Computed values

When the (110) surface of Ca2Pd3 (Cmce) (4.7 Å film) is calculated with MS-PBEl, the DOS near E_F (about ±0.2 eV) is 0.289 states/eV per atom.
When a (11-20)-oriented surface of Au1 Ge1 Hf4 N2 (No. 187) (thickness t = 6.4 Å) is calculated with DFT-r2SCAN (remark: doubtful), the DOS near E_F (about ±0.2 eV) is 0.492 states/eV per atom.
When a (100)-oriented film of Ag4 Al3 (approximately 11 Å thick, {211} in cubic notation, with mercury replacing the outermost silver) is calculated with DFT-PBEsol (remark: doubtful), the DOS near E_F (about ±0.2 eV) is 0.292 states/eV per atom.
When a (001)-oriented film of In2 Ni2 Sr1 (~10 Å thick, indexed on the ordered crystal's axes, outermost In replaced by Al) is calculated with DFT-PBEsol, the DOS near E_F (about ±0.2 eV) is 0.747 states/eV per atom.
We ran WC on the (100) surface of Na5GaGe2 (P21/m) (11.1 Å film) and found that its DOS near E_F (about ±0.2 eV) is 0.104 states/eV per atom.
We ran vdW-DF2 on a (110)-oriented surface of Bi1 Ga1 Sr4 (No. 15) (thickness t = 15.1 Å) (remark: doubtful: a label or description may not fit the structure that was computed) and found that its DOS near E_F (about ±0.2 eV) is 0.463 states/eV per atom.
We ran r²SCAN+SOC on As1 La1 Pt1 (No. 109) and found that its DOS near E_F (about ±0.2 eV) is 0.419 states/eV per atom.
When Mo1 Ta1 V1 (No. 129) is calculated with DFT-HSE06, the DOS near E_F (about ±0.2 eV) is 0.851 states/eV per atom.
When a (001)-oriented film of Cr1 W1 (thickness ≈ 12 Å, Mo substituted for the outermost W) is calculated with DFT (LDA), the DOS near E_F (about ±0.2 eV) is 0.948 states/eV per atom.
When Hf6NiSe2 (P-62m) is calculated with BLYP, the DOS near E_F (about ±0.2 eV) is 0.567 states/eV per atom.
When a (110)-oriented surface of Fe1 Ir2 Rh1 (No. 25) (thickness t = 8.7 Å) is calculated with rev-vdW-DF2 (remark: not the ground state), the DOS near E_F (about ±0.2 eV) is 1.314 states/eV per atom, the spin polarization ratio near the Fermi energy is -8.83 % and the largest atomic spin magnetic moment is 2.762 μ_B.
We ran DFT-PBEsol on a (10-10)-oriented surface of Bi1 La3 Se2 (No. 164) (thickness t = 15.2 Å) and found that its DOS near E_F (about ±0.2 eV) is 0.599 states/eV per atom.
We ran r²SCAN+rVV10 on In1 Pt3 (No. 194) and found that its DOS near E_F (about ±0.2 eV) is 0.806 states/eV per atom.
When a (100)-oriented film of Bi1 In1 Sn1 (with a thickness of about 9 Å) is calculated with GAM (remark: doubtful), the DOS near E_F (about ±0.2 eV) is 0.530 states/eV per atom.
When a (110)-oriented surface of ordered Ba0.5Sr0.25Ca0.25 (No. 99) (thickness t = 6.8 Å) is calculated with WC (remark: doubtful), the DOS near E_F (about ±0.2 eV) is 0.988 states/eV per atom.
When Cu1 Ga1 Pt2 Sr1 (No. 119) is calculated with r²SCAN+SOC, the DOS near E_F (about ±0.2 eV) is 0.406 states/eV per atom.